- a single Rh adatom at a B step (with a triangular microfacet) of Au(111): PBEsol (remark: the same calculation in r2SCAN+rVV10 missed its lab check on metal adatoms; the adatom is metastable, as it's lower once it enters or rearranges the surface; functionals disagree on its spin) energy change on adsorbing a free atom at the step's foot (negative if bound) -4.804 eV
- Cl_O in amorphous In-Ga-Zn-O (In:Ga:Zn = 1:1:2), nearest neighbors of the original O atom: Zn (1.98 Å), In (2.11 Å), Zn (2.13 Å), In (2.21 Å): DD-PBE0 (remark: a learned potential made the glass; not checked against measurements; one site in one model; includes a lasting rearrangement of the glass) O vacancy filling energy relative to ½Cl2 (q = +2 empty, q = +1 filled, E_F at the CBM, negative if exothermic) -2.56 eV
- 4H-silicon carbide, zinc substitutional on silicon, 4H, hexagonal Si site, charge state -1, 1 unpaired electron, defect concentration 1×10²⁰ cm⁻³, free-carrier scattering neglected: PBEsol (partly with r²SCAN force constants) + T-matrix and Boltzmann transport (remark: the same calculation in r2SCAN missed its lab check on dopants that give free carriers; the defect's scattering is probably a little low; leaves out scattering by the defect's spin or reorientation; rough, as its electronic state depends on the k-points; sensitive to a small gap between the defect's levels) average phonon-defect scattering rate at 2 THz 0.62 ns⁻¹, average phonon-defect scattering rate at 3 THz 4.8 ns⁻¹, average phonon-defect scattering rate at 4 THz 45 ns⁻¹, average phonon-defect scattering rate at 6 THz 170 ns⁻¹, average phonon-defect scattering rate at 8 THz 100 ns⁻¹, average phonon-defect scattering rate at 12 THz 110 ns⁻¹
- SnO2 in P42/mnm, rutile-type structure, in shear on (010) along [001], other stresses relaxed: r2SCAN small-strain shear modulus 99 GPa
- La/Ta co-substituted Pca2₁ HfO2 (La on 6.25% of cation sites, Ta on 6.25% of cation sites), (001) layer under equibiaxial strain of 0%, one Hf28La2Ta2O64 special quasi-random cell, domain-wall-free switching with interchange of spacer and polar sublayers: r²SCAN+rVV10 saddle-point volume per cation site 33.76 Å^3, calculated band gap (at the transition state) 4.37 eV
- aqueous conversion of [Co(NO3)2(H2O)4]⁺ (octahedral, singlet, ligand bound by 2 O) to [Co(NO3)2(H2O)3]⁺ (pentagonal bipyramidal, quintet, ligand bound by 4 O), balanced by liquid water; ligand, in any protonation state: nitrate: PBE0-D3(BJ)/SMD//B3LYP-D4 with no outer waters (remark: not checked against measurements) change in standard Gibbs free energy at 25 °C -12.3 kJ/mol
- clean (-111) facet of m-ZrO2, band of the skeletal bend at N bonded to two C and two Zr (mixed with the antisymmetric Zr-N stretch of N bonded to two C and two Zr; skeletal bend at Zr bonded to N and six O; the lower in wavenumber of 2 such; one mode per cell) at the reacting site after the step SiMe3(NMe2) → SiMe3* + NMe2*, slab model with a cell area of 1.3 nm²: PBEsol (remark: such values missed their lab check in r2SCAN+rVV10; the product may have lower forms; less sure, as it couples to atoms that were held) ω_harm 357 cm-1
- gas-phase dissociative ionization e⁻ + TiH(vinyl)3 → Ti(vinyl)3 + H⁺ + 2 e⁻: ωB97M-V//ωB97X-D3(BJ) (remark: not checked against measurements; unsure, as CCSD(T) disagrees) E_th (thermochemical, 0 K) 15.80 eV
- the aqueous reaction H2O + Ge(OH)3(NHGeF3) → Ge(OH)3(NH2) + GeF3(OH), undissociated molecules at 1 mol/L in pure water, no explicit solvent: LC-ωPBE-D3(BJ)/SMD//B3LYP-D4 (remark: checked against only a few measurements) Δ_rG(25 °C) -2.9 kJ/mol
- zinc-blende GaAs in F-43m, Cr on Ga's site, charge -1, spin 2, about Cs symmetry, nucleus: As with 3 Ga at 2.41 to 2.43 Å and 1 Cr at 2.51 Å, 2.51 Å from the atom with the most spin: HSE06 (remark: the isotropic part lacks core polarization; in a test radical the isotropic part was over 25% off the all-electron value) principal HFCC A(⁷⁵As), smallest in magnitude -11.7 MHz, arsenic-75 hyperfine tensor eigenvalue with the middle absolute value -12.9 MHz, ⁷⁵As A-tensor principal value A_3 (ordered by increasing magnitude) -21.1 MHz
- 3.3 HF nm⁻² on initially bare hexagonal La2O3(0001), in-plane supercell area: 1.20 nm2: rev-vdW-DF2//r²SCAN+rVV10 (remark: a rebuilt layer, which a real surface needn't reach) vacuum level offset between the modified and unmodified surfaces (modified minus unmodified), referenced to the bulk-like region of the slab -1.24 eV
- reactant complex of the gas-phase oxidative addition Rh(EtCp)(CO) + HBr → RhH(EtCp)Br(CO), singlet spin state: PW6B95-D3(BJ)//ωB97X-D3(BJ) (remark: not checked against measurements) ΔH(298 K) relative to separated reactants -70.6 kJ/mol
- ordered Hf0.5Zr0.5O2 in Pc, monoclinic, pair made of a nitrogen substitutional on oxygen and an yttrium substitutional on hafnium, +2 charge state, polar o-phase, Hf and Zr ordered on alternate (001) planes, O site with O–Zr = 2.04–2.16 Å (×2) and O–Hf = 2.13 Å (×1): r2SCAN (remark: such values missed their lab check) O 1s binding energy shift from the defect-free crystal in the initial-state approximation, for one atom 2.3 Å from the defect centre (lower value of 2 site types at this distance) 0.42 eV, initial-state ΔE_B(O 1s) w.r.t. perfect crystal (one atom at r = 2.3 Å from defect center, higher-valued of 2 site types at this r) 2.70 eV, ΔE_B(O 1s) w.r.t. perfect bulk (initial-state approx., 1 atom, 2.5 Å from defect center) 0.07 eV, ΔE_B(O 1s) w.r.t. perfect bulk (initial-state approx., 1 atom, 2.6 Å from defect center) 0.58 eV, ΔE_B(O 1s) w.r.t. perfect bulk (initial-state approx., 1 atom, 2.7 Å from defect center) 0.03 eV, ΔE_B(O 1s) w.r.t. perfect bulk (initial-state approx., 1 atom, 2.8 Å from defect center) 2.62 eV
- H/Ag(111) with 13.9 H atoms nm⁻² adsorbed on the originally clean surface, reaction H(g) → H(surface), in-plane supercell area: 0.86 nm2: rev-vdW-DF2//r²SCAN+rVV10 (remark: r2SCAN+rVV10 missed its lab check) ΔE_r averaged over coverage from 0 to this value -2.17 eV
- Pd_Ni substitutional defect in the first atomic layer of the Ni-terminated δ-Ni2Si(100) surface, unit cell with b < a < c: BEEF-vdW on rescaled rev-vdW-DF2 geometries (remark: the same calculation in rev-vdW-DF2 missed its lab check on pure metals) energy of segregation from the corresponding site 4.4 Å deep to this site (negative if favorable) -0.55 eV
- monolayer CuBiP2S6 with a CuInP2S6-type structure, in a form with the mobile ion in the middle plane, moved towards the other metal, on the polar form's lattice: r²SCAN+rVV10 (remark: not checked against measurements) energy relative to the polar phase 176.49 meV per 10-atom cell
- AlSb (F-43m) with O on 6.25% of the Sb sites (1.1×10²¹ cm⁻³), periodic array of neutral dopants, at the undoped r2SCAN+rVV10 lattice, site symmetry 3m: r2SCAN (remark: not checked against measurements) mean O nearest-neighbour bond length 2.307 Å, shortest O nearest-neighbor distance 1.923 Å, maximum nearest-neighbour distance of O 3.458 Å, distance of O from the ideal lattice position 0.74 Å, total magnetic moment per dopant 0.94 Bohr magnetons, ⟨d_NN⟩ of the replaced atom in the pure host 2.667 Å
- glassy Ga2O3, Ga atom (bonded to 4 O at 1.85 to 1.90 Å), melt-quench model no. 5, without defects: r²SCAN with semicore states (remark: such values missed their lab check; a learned potential made the glass) NQCC C_Q for Ga-71 -15.2 MHz
- GaN (gallium(III) nitride), pair made of an iron substitutional on gallium and fluorine at an interstitial site, charge -1, spin 5/2, about Cs symmetry, nucleus: N with 3 Ga at 1.90 to 1.99 Å and 1 Fe at 2.04 Å, 2.04 Å from the atom with the most spin, mean of 2 alike: HSE06 p contribution to the site's PAW-sphere spin magnetisation 0.098 electrons
- GaSb in F-43m, recoiling Sb atom, bonded to 4 Ga, 144-atom cell at 0 K, kicked along [-0.2 -1 -0.57], 29° from pointing at a bonded neighbour, on a line that passes 1.3 Å from the Ga atom 2.3 Å ahead, one trajectory after a recoil of 14.3 eV: RPBE on r²SCAN geometries (remark: not checked against measurements) stored defect energy after relaxation 3.15 eV
- gas-phase insertion pathway from TiCl4 + GeH2 to Ti(GeH2Cl)Cl3: ωB97X-D3(BJ) (remark: the bond is only partly broken in the product) Ti–Cl distance in the product (broken bond) 2.55 Å, BO_Mayer(Ti–Cl) of the broken bond in the product 0.50, new Ti–Ge bond length in the product 2.50 Å, Mayer bond index for the Ti-Ge bond formed in the product 0.90, new Ge–Cl bond length in the product 2.25 Å, Mayer bond index for the Ge-Cl bond formed in the product 0.72
- Ti(N(CH3)2)2Cl2 adsorbed on Si-terminated C49-TiSi2(021) (axes a < c < b): rev-vdW-DF2 (remark: this method missed its lab check; some starts fell apart, so it may be short-lived) E_ad (negative = bound) -1.69 eV, formation energy with Ti(s), CH4(g), NH3(g), HCl(g) and H2(g) as reference species -1.65 eV
- ferroelectric o-phase (Pca21) ZrO2 (001) layer between two grounded Ti-terminated TiN (111) contacts, 8 cation planes thick, rock-salt TiN strained to fit the film, abrupt single-domain model, polarization counted from cubic fluorite, with 1/2 H added for each outermost cation at its top interface: TASK on r²SCAN+rVV10 geometries (remark: not checked against measurements; a band edge is near the Fermi level in r2SCAN+rVV10, so carriers may spill into the film; electrons in the film probably pin an interface's barrier; such voltages were far off in lab checks, mostly with the wrong sign) built-in bias from the top-minus-bottom electron barrier difference at zero electric displacement 0.23 V
- Si (silicon), pair made of a substitutional gold impurity and a substitutional nitrogen impurity, lowest-energy structure taken separately for each charge: HSE06 minimum principal component of the elastic dipole tensor, charge state -1, Fermi level at the valence band maximum (positive for expansion) -18.5 eV, intermediate principal value of the force dipole tensor (elastic dipole, positive for dilation of the crystal) in the -1 charge state, E_F at the valence band top -9.8 eV, largest elastic dipole eigenvalue at charge -1, Fermi energy at the valence-band maximum (positive if the lattice expands) -4.6 eV